With GGA-PBEsol, we obtain for BaCdH$_{4}$F$_{8}$ [F222] (lattice fixed to that of SrCdH$_{4}$F$_{8}$) an effective mass of electrons of 0.58 mₑ.